DFT results

Q: What does PET-MAD-S 1.6+D3(BJ) (machine-learned potential) give for Al2 N5 Sc2 Y1 (R3m) (biaxially strained by -3% in the (0001) plane)?
A: The strain energy E_s is 33.20 meV per atom and the average in-plane stress (σ_xx + σ_yy)/2 (tensile > 0) is -17.73 GPa.

Task: estimate the PET-OMat-S (machine-learned potential) result for calcite-type GaBO3 (biaxially strained by -1.5% in the (0001) plane).
Answer: strain energy E_s 5.496 meV per atom and average in-plane stress (σ_xx + σ_yy)/2 (tensile > 0) -6.669 GPa

Task: estimate the PBEsol result for F4 Pb1 Sn1 (C2221) (biaxially strained by -1% in the (010) plane).
Answer: strain energy E_s 1.220 meV per atom and average in-plane stress (σ_xx + σ_yy)/2 (tensile > 0) -0.983 GPa

Task: estimate the SevenNet-0 (machine-learned potential) result for Fe5 Y1 (P6/mmm) (biaxially strained by -3% in the (0001) plane).
Answer: strain energy E_s 13.62 meV per atom and average in-plane stress (σ_xx + σ_yy)/2 (tensile > 0) -5.410 GPa

Task: estimate the PBE result for ordered In0.5Ga0.5N (R3m) (biaxially strained by -2.4% in the (0001) plane).
Answer: strain energy E_s 15.41 meV per atom and average in-plane stress (σ_xx + σ_yy)/2 (tensile > 0) -7.599 GPa

Q: What does PBEsol give for tetragonal BaTiO3 (P4mm) (+1.5% biaxial strain in the (001) plane)?
A: The strain energy E_s is 5.760 meV per atom and the average in-plane stress (σ_xx + σ_yy)/2 (tensile > 0) is 4.641 GPa.

Task: estimate the PBE+D3(BJ) result for A-type La2O3 (biaxially strained by +0.75% in the (0001) plane).
Answer: strain energy E_s 1.307 meV per atom and average in-plane stress (σ_xx + σ_yy)/2 (tensile > 0) 1.677 GPa

Q: What does PBEsol give for CdHgSe2 (R3m) (-2% biaxial strain in the (0001) plane)?
A: The strain energy E_s is 6.346 meV per atom and the average in-plane stress (σ_xx + σ_yy)/2 (tensile > 0) is -1.724 GPa.

Q: What does PET-OMAD-S (machine-learned potential) give for Ti1 W1 (Pm-3m) (biaxially strained by +1% in the (001) plane)?
A: The strain energy E_s is 1.106 meV per atom and the average in-plane stress (σ_xx + σ_yy)/2 (tensile > 0) is 1.086 GPa.

Q: What does PET-OMAD-S (machine-learned potential) give for O9 Te1 W2 (Cmmm) ([001], [010] shear strain component = +1.5%)?
A: The strain energy E_s is 0.598 meV per atom and the σ_shear is 0.826 GPa.

Task: estimate the PBEsol result for Ge2BiSbTe5 (Cm) (+1.6% biaxial strain in the (001) plane, other dimensions held).
Answer: strain energy E_s 4.805 meV per atom and average in-plane stress (σ_xx + σ_yy)/2 (tensile > 0) 1.588 GPa

Q: What does PBEsol give for SrLaGaO4 (I4mm) (+0.75% biaxial strain in the (110) plane)?
A: The strain energy E_s is 1.089 meV per atom and the average in-plane stress (σ_xx + σ_yy)/2 (tensile > 0) is 2.062 GPa.

Q: What does PBEsol give for Cd1 Se1 Te1 Zn1 (R3m) (ε_[1-100] = +1%, uniaxial)?
A: The strain energy E_s is 0.413 meV per atom and the uniaxial tensile stress (negative in compression) is 0.557 GPa.

Q: What does SevenNet-0 (machine-learned potential) give for As1 Bi4 I1 O4 (C2/m) (ε_[001] = -1.5%, uniaxial)?
A: The strain energy E_s is 0.920 meV per atom and the uniaxial tensile stress (negative in compression) is -0.941 GPa.

Task: estimate the PET-OMat-S+D3(BJ) (machine-learned potential) result for delafossite CuInO2 (biaxially strained by +2% in the (0001) plane).
Answer: strain energy E_s 6.167 meV per atom and average in-plane stress (σ_xx + σ_yy)/2 (tensile > 0) 3.435 GPa

Task: estimate the SevenNet-l3i5+D3(BJ) (machine-learned potential) result for ordered WSe0.25S1.75 (R3m) (biaxially strained by +0.5% in the (0001) plane).
Answer: strain energy E_s 0.739 meV per atom and average in-plane stress (σ_xx + σ_yy)/2 (tensile > 0) 1.326 GPa

Q: What does SevenNet-0 (machine-learned potential) give for Al2 Cu1 Ir1 Sc4 (R-3m) (biaxially strained by +0.5% in the (0001) plane)?
A: The strain energy E_s is 0.364 meV per atom and the average in-plane stress (σ_xx + σ_yy)/2 (tensile > 0) is 0.634 GPa.

Q: What does MACE-MPA-0 (machine-learned potential) give for Au4 Mn1 O4 (I-42m) (ε_[001] = -0.75%, uniaxial)?
A: The strain energy E_s is 0.104 meV per atom and the uniaxial tensile stress (negative in compression) is -0.289 GPa.

Task: estimate the PET-OMat-S (machine-learned potential) result for MnP-type PtGe (Pnma) (biaxially strained by +1.5% in the (001) plane).
Answer: strain energy E_s 4.488 meV per atom and average in-plane stress (σ_xx + σ_yy)/2 (tensile > 0) 2.756 GPa

Q: What does PBEsol give for Pd1 Pt1 Se4 (P21/c) (biaxially strained by -1% in the (010) plane)?
A: The strain energy E_s is 1.573 meV per atom and the average in-plane stress (σ_xx + σ_yy)/2 (tensile > 0) is -1.123 GPa.

Task: estimate the CHGNet 0.3.0 (machine-learned potential) result for C1 Ca1 Na4 S1 (P-6m2) ([11-20], [0001] shear strain component = +4.5%) (remark: doubtful: it relaxed to a cell whose proportions differ from the given one's by over 8%).
Answer: strain energy E_s 1.860 meV per atom and σ_shear 0.541 GPa

Task: estimate the PET-OMAD-S (machine-learned potential) result for zinc-blende HgSe (F-43m) (+0.75% biaxial strain in the (001) plane).
Answer: strain energy E_s 0.325 meV per atom and average in-plane stress (σ_xx + σ_yy)/2 (tensile > 0) 0.248 GPa

Task: estimate the Tersoff (force field) result for O2 Si1 (Pna21) (ε_[001] = -3%, uniaxial).
Answer: strain energy E_s 4.046 meV per atom and uniaxial tensile stress (negative in compression) -2.675 GPa

Q: What does optB88-vdW give for WS3 (Pm-3m) (-1.2% biaxial strain in the (111) plane) (remark: doubtful)?
A: The strain energy E_s is 2.709 meV per atom.